DFT results

With HSE06 hybrid DFT, we obtain for a complex of a Li substitutional on Zn and a F interstitial (Li_Zn–Fᵢ) in IGZO in P2/m (Ga and Zn ordered in rows, charge +1, spin 3/2, about C1 symmetry, nucleus: O with 1 Ga at 1.89 Å and 2 Zn at 2.00 to 2.02 Å, 5.77 Å from the atom with the most spin) a principal ¹⁷O hyperfine value (smallest in size) of 6.14 MHz, a principal ¹⁷O hyperfine value (middle in size) of 6.21 MHz, a principal ¹⁷O hyperfine value (largest in size) of -72.3 MHz and a core-polarization part of the isotropic ¹⁷O hyperfine coupling of 22.6 MHz.

With ωB97M-V/SMD//B3LYP-D4, we obtain for the second transition state in the aqueous oxidation of the Si-Si bond of SiF-Si at a corner of a ten-atom cage cut from silicon and capped with H, as on a (111) face (a cluster model of silicon) by ClO⁻ (3 further explicit waters, etchant at 1 mol/L, multistep oxidation; at this point: Si-O forms, Si-Si breaks and O-Cl breaks) a Si-Si Wiberg bond order (bond to the leaving group) of 0.81, an intrinsic atomic orbital charge on the central Si of 0.82 e and an intrinsic atomic orbital charge on the leaving Si of 0.16 e.

Calculations on a complex of an Al substitutional on Zr and an Al substitutional on Zr (Al_Zr–Al_Zr) in monoclinic zirconium dioxide in P2₁/c (charge -1, spin 1/2, about C1 symmetry, nucleus: Zr with 7 O at 2.09 to 2.25 Å, 3.42 Å from the atom with the most spin) with HSE06 hybrid DFT (remark: this charge is never the stable one; the sign means little, as η is near 1) yield a quadrupole coupling eQVzz/h of ⁹¹Zr of 24.2 MHz and a field-gradient asymmetry η of 0.99.

Calculations on an extra Ir atom in amorphous LaAlO3 (charge +1, mean over cells' lowest sites) with r2SCAN meta-GGA (remark: a learned potential made the glass) yield a Bader charge of Ir of 0.43 e and a net spin moment of 0.0 μB.

Calculations on the reaction Ru(C6H6)(chd)* → Ru(cyclo[CH2CHCHCHCHCH])(C6H6)* + H* on Ru(10-15) precovered with 5.9 CO per nm² (1.69 nm² cell, chd: 1,3-cyclohexadiene) with rev-vdW-DF2 (remark: this method missed its lab check on clean surfaces' barriers; the clean surface's value is doubtful) yield an energy of the transition state less that on the clean surface, both relative to the gas of 0.22 eV.

Calculations on a complex of a Ti substitutional on Si and a H interstitial (Ti_Si–Hᵢ) in beta-silicon nitride (ground-state structure at each charge state q) with HSE06 hybrid DFT (remark: not checked against measurements) yield a change in formation energy at a hydrostatic volume change of -1.5% (charge -1, Fermi level at the valence band top) of 232 meV, a change in formation energy at a hydrostatic volume change of +1.5% (charge -1, Fermi level at the valence band top) of -229 meV, a change in formation energy at -2% biaxial strain in the (001) plane (charge -1, Fermi level at the valence band top) of 330 meV, a change in formation energy at +2% biaxial strain in the (001) plane (charge -1, Fermi level at the valence band top) of -331 meV, a change in formation energy at -1% strain under uniaxial stress along [100] in the most favourable orientation (charge -1, Fermi level at the valence band top) of 8 meV and a change in formation energy at +1% strain under uniaxial stress along [100] in the most favourable orientation (charge -1, Fermi level at the valence band top) of -103 meV.

With HISS, we obtain for O_i point defect near the interface of a-La₂O₃ on a-SiO₂ (4.4 Å from interface 1 in the amorphous La₂O₃ layer, with 2 La and 1 Si nearest neighbors at charge +2 versus 2 La and 1 Si at charge -2) (remark: one site in one model; the defect moves or rebonds away from this site; its depth differs with its charge; the same calculation in HSE06 missed its lab check) a transition level above valence band of amorphous La2O3 (+2/0) of 1.76 eV.

With r2SCAN-D4/SMD//B3LYP-D4, we obtain for Si–O bond cleavage in Si(OSiH₃)F₂-OSiH₃ (a cluster model of SiO₂) by F⁻ in aqueous solution (associative pathway, 2 additional explicit waters, etchant concentration 1 mol/L) (remark: this method missed its lab check) a Gibbs energy of the product complex relative to the separated reactants (25 °C) of -19.9 kJ/mol.

Calculations on Os diffusion by exchange with a vacancy in nickel monosilicide in Pnma (substitutional on the Ni site, paired with a Ni vacancy, b < a < c setting, chemical potentials limited by the elemental phases or spontaneous vacancy formation, competing compounds neglected) with optB86b-vdW on r2SCAN geometries (remark: the same calculation in r2SCAN missed its lab check; diffusion in real samples may be far faster) yield an activation energy of diffusion with equilibrium vacancies (Ni-rich) of 4.88 eV and an activation energy of diffusion with equilibrium vacancies (Si-rich) of 3.90 eV.

With HSE06 hybrid DFT, we obtain for a complex of an O substitutional on P and a Si substitutional on In (O_P–Si_In) in indium(III) phosphide (charge +1, spin 1/2, about Cs symmetry, nucleus: Si with 1 O at 1.62 Å and 3 P at 2.30 to 2.37 Å, part of the defect, 4.22 Å from the atom with the most spin) (remark: this charge is never the stable one; the isotropic part lacks core polarization) an isotropic ²⁹Si hyperfine coupling a of -14.0 MHz and an axial ²⁹Si hyperfine coupling b (A∥ = a + 2b) of -2.12 MHz.

With PBEsol ΔSCF on r2SCAN+rVV10 geometries, we obtain for an O atom (in H5O3Si2; bonded to H and O; accepting an H bond from O, donating an H bond to O) of the adsorbed product of the step O-SiH2(SiH3)* + O3 → O-SiH(SiH3)(OOOH)* (earlier: Si3H8 binds at O-H and loses SiH3 as SiH4) on low-cristobalite SiO₂ (101) facet terminated by single silanols at 4.9/nm² (adsorbed at a surface density of 0.61 × 10¹⁴ per cm²) (remark: not checked against measurements; the product may have lower forms; less sure, as electrons probably drifted into a level that the hole pulls down) a core-level O 1s binding-energy shift (relative to O bonded to O in gaseous O3) of -2.44 eV.

With r2SCAN meta-GGA, we obtain for a Ga atom (bonded to 4 O; 3.74 Å from the defect) at interstitial H (charge -1; as a hydroxyl; nearest metals Ga at 2.5 Å, Ga at 2.8 Å, Ga at 2.8 Å, Ga at 2.8 Å and Zn at 3.2 Å) in amorphous Ga-Zn oxide (Ga:Zn = 5:1) (remark: such values missed their lab check; a learned potential made the glass; metals trap two of the electrons) a quadrupole coupling C_Q of ⁷¹Ga of -28.9 MHz and a field-gradient asymmetry η of 0.56.

Calculations on an Al atom (in C4H10AlO; bonded to O and C, and to 2 O of the surface) of the adsorbed product of the step O-H* + AlMe2(OiPr) → O-AlMe(OiPr)* + CH4 on hydroxylated wurtzite ZnO(10-10), with 3.0 terminal OH, 3.0 bridging OH and 3.0 H2O per nm² (coverage 0.75 per nm²) with r2SCAN ΔSCF on r2SCAN+rVV10 geometries (remark: not checked against measurements; the product may have lower forms) yield a core-level Al 2p3/2 binding-energy shift (relative to Al bonded to O and 2 C in gaseous AlMe2(OiPr)) of -1.22 eV, an initial-state part of the Al 2p3/2 shift (relative to Al bonded to O and 2 C in gaseous AlMe2(OiPr)) of -0.24 eV and a final-state (screening) part of the Al 2p3/2 shift (relative to Al bonded to O and 2 C in gaseous AlMe2(OiPr)) of -0.98 eV.

With r2SCAN meta-GGA, we obtain for an O atom (bonded to 2 In and 2 Zn; 2.79 Å from the defect) at an O vacancy holding one H (charge -1; as H on metal; the missing O was bonded to 2 In, 1 Ga and 1 Zn; nearest metals Ga at 1.8 Å, In at 2.1 Å, In at 2.2 Å, Zn at 2.2 Å and In at 3.5 Å) in amorphous multicomponent oxide with In, Ga and Zn cations in a mole ratio of 5:1:3 (remark: such values missed their lab check; a learned potential made the glass; it may ionize in a larger cell; metals trap two of the electrons, and in HSE06 such forms are almost never as stable as charge +1) a quadrupole coupling C_Q of ¹⁷O of 4.13 MHz and a field-gradient asymmetry η of 0.24.

With r2SCAN on HSE06 geometries, we obtain for a complex of an Al substitutional on La and an Al substitutional on La (Al_La–Al_La) in A-type lanthana (charge +1, spin 1/2, about C1 symmetry, nucleus: O with 4 La at 2.37 to 2.48 Å, 2.96 Å from the atom with the most spin) (remark: in a test radical the isotropic part was over 25% off the all-electron value) an isotropic ¹⁷O hyperfine coupling a of -5.07 MHz and an axial ¹⁷O hyperfine coupling b (A∥ = a + 2b) of -6.11 MHz.

Calculations on the ligand transfer F* + TiCl4 → Cl* + TiFCl3, which hands Cl to a top Ga atom (originally bonded to 3 F and 2 O; already with 2 Cl in place of as many F) on fluorinated β-Ga2O3(010), with 11.6 F per nm² (1.37 nm² cell) with HSE06-D3(BJ)//r2SCAN+rVV10 (remark: not checked against measurements; the surface is metastable, as it has a lower form) yield an adsorption energy before reaction (negative if bound) of -1.38 eV.

With ωB97X-D3(BJ), we obtain for the saddle point for the gas-phase WOCl₃F + HF → WOCl₂F₂ + HCl protonolysis reaction (singlet reaction channel) a H-Cl distance (forming bond) of 1.60 Å and a H-Cl Mayer bond order (forming bond) of 0.45.

With rev-vdW-DF2, we obtain for the band of the O-H stretch of OH bonded to Hf (one mode per cell) at the reacting site before the step O-H* + RuCp2 → O-Ru(C5H5)* + CpH on hydroxylated monoclinic HfO₂(-111) with terminal and bridging OH densities of 2.3 and 2.3 nm⁻² respectively (supercell cross-section 1.3 nm²) a mean length of the stretching bonds of 0.971 Å.

With HSE06 hybrid DFT, we obtain for Zn on Ga's site next to a vacancy of Ga in wurtzite GaN in P63mc (charge -1, spin 3/2, about C1 symmetry, nucleus: Ga with 4 N at 1.90 to 1.97 Å, 1.9 Å from the atom with the most spin) (remark: the isotropic part lacks core polarization) a principal ⁶⁹Ga hyperfine value (smallest in size) of -34.9 MHz, a principal ⁶⁹Ga hyperfine value (middle in size) of -36.2 MHz and a principal ⁶⁹Ga hyperfine value (largest in size) of -36.7 MHz.

With r2SCAN meta-GGA, we obtain for interstitial carbon close to the interface of nitridated SiO₂ on the polar faces of 4H-SiC (1.8 Å into the amorphous SiO2 from interface 1, the Si face, (0001), of 4H-SiC against nitrided SiO2, bonded to 1 C + 1 H at charge +2, bonded to 1 C + 2 Si at charge -2) (remark: one site in one model; one charge is only metastable; the defect moves or rebonds away from this site; the same calculation in HSE06 missed its lab check) a transition level above valence band of 4H-SiC (0/-1) of 2.88 eV.

Calculations on an In atom (bonded to 5 O and 1 H; to 6 O without the defect; 2.08 Å from the defect) at an O vacancy holding one H (charge +1; as H on metal; the missing O was bonded to 4 In; nearest metals In at 2.1 Å, In at 2.2 Å, In at 2.3 Å, In at 2.8 Å and In at 3.8 Å) in amorphous multicomponent oxide with In, Ga and Zn cations in a mole ratio of 4:1:1 with r2SCAN meta-GGA (remark: such values missed their lab check, which had only other elements; a learned potential made the glass) yield a quadrupole coupling C_Q of ¹¹⁵In of 248 MHz and a field-gradient asymmetry η of 0.30.

Calculations on one H sitting in an O vacancy of amorphous In-Mg oxide having In:Mg = 5:1 (mean across sites) with HSE06 (relaxed in HSE06) (remark: a learned potential made the glass; not checked against measurements) yield a reaction energy per H of filling the vacancy from H2 gas (negative if favourable) (charge 0 when empty and +1 when filled, Fermi level at the conduction band minimum) of -0.56 eV and a reaction energy per H of filling the vacancy from H2 gas (negative if favourable) (charge +2 when empty and +1 when filled, Fermi level at the conduction band minimum) of -0.01 eV.

Calculations on a free-standing 2.2 nm thick (110) film of Os2Al3 in I4/mmm (10 atomic layers, 300 K, current along [1-1-1]) with RPBE on rescaled r2SCAN geometries (remark: not checked against measurements) yield a ballistic conductance per width of 8.76 G₀/nm, a ballistic conductance per cross-sectional area of 0.305 ×10¹⁵ S/m², a ratio to the bulk's ballistic conductance per area of 1.02 and a ratio to the bulk's conductivity (at the same constant relaxation time) of 0.673.

Calculations on an O atom (neighbours Ga at 1.80 Å (which has 4 O), Ga at 1.84 Å (3 O); 3.26 Å from the defect) at an O vacancy holding one H (charge -1; as H on metal; the missing O was bonded to 1 In and 2 Ga; nearest metals Ga at 1.8 Å, In at 2.1 Å, Ga at 2.1 Å, Ga at 3.4 Å and Ga at 3.6 Å) in In-Ga-O in the amorphous phase (In:Ga at. ratio 1:5) with HSE06 ΔSCF on r2SCAN geometries (remark: not checked against measurements; a learned potential made the glass; metals trap two of the electrons, and in HSE06 such forms are almost never as stable as charge +1; without the cell's charged background, about 0.2 eV higher per unit of positive charge) yield a core-level O 1s binding-energy shift (relative to its element's mean in the defect-free film) of -1.45 eV.

With DFT (PBEsol), we obtain for Zn cluster with 5 atoms on Rh(111) (no chemical reaction with the support) (remark: the same calculation in r2SCAN+rVV10 missed its lab check; a larger cell may hold a lower, longer shape) an energy of the heaped or upright form less the flat-lying form of 0.74 eV.

Calculations on a ligand-exchange intermediate for TiF₄(g) + Ga(CH₃)₃(g) → Ti(CH₃)F₃(g) + Ga(CH₃)₂F(g) (singlet, with both the reactant and the product bonds) with ωB97M-V//ωB97X-D3(BJ) (remark: not checked against measurements) yield an enthalpy at 298 K relative to the separated reactants of -0.6 kJ/mol.

With DD-PBE0 on r2SCAN geometries, we obtain for Cu interstitial in a-HfO₂ (charge q = +1, average of all cells) (remark: not checked against measurements; a learned potential made the glass; a lower path may be missing) a barrier to migrate 10 Å from its lowest site of 2.13 eV.

With PBE0-D3(BJ) on r2SCAN+rVV10 geometries, we obtain for the reaction Si-N + CH3OH → Si-OCH3 + H-N of one molecule with one Si-N bond in a-Si₂N₂O (one 1.73 Å Si-N bond singled out for a low TS, attacked Si center bearing 1 O and 3 N, outgoing N attached to 3 Si with its other bonds 93° and 156° from the one that breaks) (remark: a learned potential made the glass; the attacked bond doesn't fully break) a computed gap of the cell at Γ (in the product) of 5.08 eV.

Calculations on an O atom (bonded to C and Si, and to Al of the surface) of intact adsorbed Si(OEt)4 on clean Al(111) surface (adsorbed at a surface density of 0.91 × 10¹⁴ per cm²) with r2SCAN ΔSCF on r2SCAN+rVV10 geometries (remark: not checked against measurements) yield a core-level O 1s binding-energy shift (relative to O bonded to C and Si in gaseous Si(OEt)4, after adding the adsorbate-free surface's work function) of 0.12 eV, an initial-state part of the O 1s shift (relative to O bonded to C and Si in gaseous Si(OEt)4, after adding the adsorbate-free surface's work function) of 2.43 eV and a final-state (screening) part of the O 1s shift (relative to O bonded to C and Si in gaseous Si(OEt)4, after adding the adsorbate-free surface's work function) of -2.31 eV.

With HSE06 hybrid DFT, we obtain for Pt on Ga's site in zinc-blende GaP in F-43m (net spin 0 μB at charge -1 and 1 μB at charge -2) (remark: the spin is unsure) a transition level above valence band (-1/-2) of 1.51 eV and a transition level below conduction band (-1/-2) of 0.75 eV.

With HSE06-D3(BJ) on r2SCAN+rVV10 geometries, we obtain for a parallel GaSe-type AlSe/ZrS₂ heterobilayer (AlSe on top) in AbC/BccB stacking (stacking written from the bottom layer up, anion sites capitalized, lattice mismatch fully accommodated by strain) (remark: not checked against measurements; sensitive to the layer spacing, which this method didn't relax) an energy relative to AbC AbbA stacking of 20.26 meV per unit cell.

Calculations on a single Rh_Si substitution in the top atomic plane of the Si-terminated (021) surface of C49-TiSi₂ (a < c < b, off-site Rh after relaxation) with r2SCAN+rVV10 on rescaled rev-vdW-DF2 geometries (remark: the same calculation in rev-vdW-DF2 missed its lab check on pure metals; the real surface would probably be partly covered by its own adatoms; not fully relaxed) yield a substitution energy (Rh taken from solid Rh, Si returned to solid Si) of 0.23 eV and a segregation energy (from the like site 5.4 Å deep, negative if this site is favored) of -0.40 eV.